We ran DFT (r2SCAN) on AlB2-type vanadium diboride and found that its energy above competing phases is -61 meV/atom and its states at Fermi level is 0.39 per eV per atom.

When Cs4Cd6S9 (P1) is calculated with DFT (r2SCAN), the energy above competing phases is 33 meV/atom.

We ran DFT (r2SCAN) on Pt2GeSi (Pmc21) (remark: with spin-orbit coupling) and found that its energy above competing phases is 31 meV/atom.

When Ni16 O32 Si7 V1 (P-43m) is calculated with r²SCAN+U, the energy above competing phases is 3 meV/atom.

When Nb8 P4 Se8 Tl1 (P-6m2) is calculated with r²SCAN+rVV10, the energy above competing phases is 18 meV/atom.

We ran r²SCAN+U on Mn4 O10 Pb1 Sr3 (Pmn21) (remark: with spin-orbit coupling) and found that its energy above competing phases is 35 meV/atom.

When SrSn3Nb8O24 (P1) is calculated with DFT (r2SCAN), the energy above competing phases is 12 meV/atom.

When SnWO4 (Pnma) is calculated with DFT (r2SCAN), the energy above competing phases is 67 meV/atom.

When La23EuCu23ZnBi32 (P1) is calculated with r²SCAN+rVV10 (remark: with spin-orbit coupling), the energy above competing phases is 38 meV/atom.

We ran DFT (r2SCAN) on Zr3Co39Ga38 (P4/m) and found that its energy above competing phases is 46 meV/atom, its cohesive energy is 4.05 eV/atom and its states at Fermi level is 0.32 per eV per atom.

We ran r²SCAN+rVV10 on As4 Cd1 In4 Te1 (C2/m) and found that its energy above competing phases is 95 meV/atom and its states at Fermi level is 0.13 per eV per atom.

When B1 In1 Ti1 (P-6m2) is calculated with DFT (r2SCAN), the energy above competing phases is 67 meV/atom and the states at Fermi level is 0.46 per eV per atom.

When Al1 Ir3 Ti2 (C2/m) is calculated with DFT (r2SCAN), the energy above competing phases is 25 meV/atom and the states at Fermi level is 0.37 per eV per atom.

We ran r²SCAN+U on Ag11 O36 V12 (C2) and found that its energy above competing phases is 16 meV/atom and its states at Fermi level is 0.24 per eV per atom.